Calculated properties

Task: estimate the transition-state theory on PBEsol with r2SCAN+rVV10's prefactor result for a Mn adatom on Ir(100) (remark: the same calculation in r2SCAN+rVV10 missed its lab check on barriers).
Answer: single-path hopping rate in the most favorable direction at 25 °C 0.025 s⁻¹, single-path hopping rate in the most favorable direction at 100 °C 18 s⁻¹, single-path hopping rate in the most favorable direction at 250 °C 31000 s⁻¹ and single-path hopping rate in the most favorable direction at 400 °C 1.9e+06 s⁻¹

Q: What does transition-state theory on PBEsol give for a single Ni adatom on Rh(110) (remark: the same calculation in r2SCAN+rVV10 missed its lab check on barriers)?
A: The single-path hopping rate in the most favorable direction at 25 °C is 1400 s⁻¹, the single-path hopping rate in the most favorable direction at 100 °C is 100000 s⁻¹, the single-path hopping rate in the most favorable direction at 250 °C is 1.2e+07 s⁻¹ and the single-path hopping rate in the most favorable direction at 400 °C is 1.8e+08 s⁻¹.

Q: What does transition-state theory on r2SCAN+rVV10 give for a single Si adatom on Pt(111) (remark: this method missed its lab check on barriers; the program warned about an electronic state)?
A: The single-path hopping rate in the most favorable direction at 25 °C is 3.7e+06 s⁻¹, the single-path hopping rate in the most favorable direction at 100 °C is 6.3e+07 s⁻¹, the single-path hopping rate in the most favorable direction at 250 °C is 1.6e+09 s⁻¹ and the single-path hopping rate in the most favorable direction at 400 °C is 9.9e+09 s⁻¹.

Task: estimate the transition-state theory on r2SCAN+rVV10 result for a single Sn adatom on Cu(111) (remark: this method missed its lab check on barriers; only a scale, as the barrier is under 3 kT).
Answer: single-path hopping rate in the most favorable direction at 25 °C 1.9e+11 s⁻¹, single-path hopping rate in the most favorable direction at 100 °C 2.7e+11 s⁻¹, single-path hopping rate in the most favorable direction at 250 °C 4.2e+11 s⁻¹ and single-path hopping rate in the most favorable direction at 400 °C 5.2e+11 s⁻¹

Task: estimate the transition-state theory on RPBE with r2SCAN+rVV10's prefactor result for an isolated Cu adatom on Ta(110) whose top layer contains Bi at a fraction of 1/4 (remark: not checked against measurements; the adatom is metastable, as it's lower once it enters or rearranges the surface; probably depends on the cell's size; the added element's arrangement is assumed).
Answer: single-path hopping rate in the most favorable direction at 25 °C 3.9 s⁻¹, single-path hopping rate in the most favorable direction at 100 °C 990 s⁻¹, single-path hopping rate in the most favorable direction at 250 °C 530000 s⁻¹ and single-path hopping rate in the most favorable direction at 400 °C 1.7e+07 s⁻¹

Task: estimate the transition-state theory on r2SCAN+rVV10 result for P_1 on clean TaC(100) (remark: this method missed its lab check on barriers).
Answer: single-path hopping rate in the most favorable direction at 25 °C 5e-05 s⁻¹, single-path hopping rate in the most favorable direction at 100 °C 0.094 s⁻¹, single-path hopping rate in the most favorable direction at 250 °C 500 s⁻¹ and single-path hopping rate in the most favorable direction at 400 °C 59000 s⁻¹

Task: estimate the transition-state theory on RPBE with PBEsol's prefactor result for a Mn adatom on V(110) (remark: the same calculation in r2SCAN+rVV10 missed its lab check on barriers; the program warned about an electronic state; functionals disagree on its spin; the slab's magnetism may be an artefact).
Answer: single-path hopping rate in the most favorable direction at 25 °C 1e+09 s⁻¹, single-path hopping rate in the most favorable direction at 100 °C 4.9e+09 s⁻¹, single-path hopping rate in the most favorable direction at 250 °C 2.9e+10 s⁻¹ and single-path hopping rate in the most favorable direction at 400 °C 7.7e+10 s⁻¹

Q: What does transition-state theory on PBEsol with r2SCAN+rVV10's prefactor give for a single Ir adatom on Au(111) (remark: the same calculation in r2SCAN+rVV10 missed its lab check on barriers; functionals disagree on its spin)?
A: The single-path hopping rate in the most favorable direction at 25 °C is 4.6e+09 s⁻¹, the single-path hopping rate in the most favorable direction at 100 °C is 1.6e+10 s⁻¹ and the single-path hopping rate in the most favorable direction at 250 °C is 6.6e+10 s⁻¹.